Compound  System  Functional  Remark  Fermi-referenced Rh 3d5/2 XPS binding energy calibrated to a single measured peak [eV]  E_B(Rh 3d5/2) − E_B(substrate Rh 3d5/2) [eV]
bare Rh(111) surface  surface Rh atom (bonded to 9 Rh, and to C and Si of the adsorbate; 0.2 Å above the adsorbate-free surface's top heavy atom; one of 2 alike) beside reacted SiMe3(NHSiMe3) (split into C4H13NSi2 (on Rh) and 2 × CH3 (on Rh)), coverage 1.01 per nm²  PBEsol ΔSCF on r²SCAN+rVV10 geometries  its lab check passed, but had no case like this; other products may be lower  307.25  0.03